According to HSE06, Er3CdN [Pm-3m, cubic] has a net moment of 1.82 μB/atom.